Computed values

At the r²SCAN level, UNiB4 (I4/mmm) shows a nearest neighbours (B–B) of 1.67 Å, a nearest neighbours (Ni–B) of 2.08 Å and a nearest neighbours (U–B) of 2.75 Å.